Simulation summary

SrFeCoSi2, (100) film, about 12 Å thick | DFT (r2SCAN) (remark: doubtful) | vacuum work function: 3.83 eV
VAl5 in P6322, (10-10) surface, 8.4 Å film | DFT (r2SCAN) | vacuum work function: 3.97 eV
Ti2CrRh in P4/mmm, (110) surface, 6.4 Å film | DFT (LDA) (remark: doubtful) | vacuum work function: 4.72 eV
Pt2Al, (100) thin film, thickness ≈ 11 Å, Pd substituted for the outermost Pt | DFT-PBEsol | vacuum work function: 4.46 eV
FeCoSi, (010) thin film, approximately 7 Å thick | DFT (LDA) | vacuum work function: 4.95 eV
orthorhombic Ir2S3(010) slab in Pbcn, 6.0 Å thick | N12-SX (remark: doubtful: the run may have ended in a false, metastable or unconverged electronic or spin state) | vacuum work function: 5.37 eV
SrCaPtAl in R3m, (11-20) surface, 6.5 Å film | DFT (LDA) | vacuum work function: 3.20 eV
trigonal FeCo3Pd2(11-20) slab in P3m1, 5.2 Å thick | HSEsol (remark: doubtful) | vacuum work function: 4.32 eV